DFT results

Formula	Symmetry	System	Theory	Result
Mg2NiAu4	I4/mmm	Fe substituting for Ni, 1 in 4	DFT-PBEsol	a 5.510 Å; c-axis length 7.893 Å; average of the 12 shortest interatomic distances from the doping site 2.781 Å; per-atom volume change ΔV/V_0 0.530 %
Zn2Hg3MgS6	No. 8	As_{S} (next to 2 Hg and 2 Zn), site fraction 1/18	DFT-r2SCAN	a 15.08 Å; unit-cell parameter b 4.022 Å; c-axis length 9.561 Å; average of the 4 shortest interatomic distances from the doping site 2.505 Å; per-atom volume change ΔV/V_0 0.677 %
strontium dithionate	No. 146	-	HSE06+D3	a 5.910 Å; c-axis length 16.95 Å; calculated density 2.406 g cm⁻³; average nearest-neighbor distance 1.562 Å; mean spacing of neighbouring layers 5.651 Å
CuCdAlTe3	Cm	Pb substituting for Cu, 1 in 6	DFT-r2SCAN	a 14.59 Å; unit-cell parameter b 4.505 Å; c-axis length 6.253 Å; average of the 4 shortest interatomic distances from the doping site 3.083 Å; per-atom volume change ΔV/V_0 4.161 %